Simulation summary

monoclinic HfO2(001) film on an amorphous SiO2 substrate, O atom (bonded to 2 Hf at 1.92 to 1.95 Å with an angle of 131°; 5.0 Å from the defect's centre; 0.2 Å into the monoclinic HfO2 from the interface) at interstitial H (charge -1; 1.5 Å into the amorphous SiO2 from the interface) in a stack | r2SCAN ΔSCF on HSE06 geometries (remark: atoms' shifts narrowly missed their lab check; one small model of the interface; atoms move off their sites) | EB(O 1s, with defect) − EB(O 1s, same atom without defect) -1.81 eV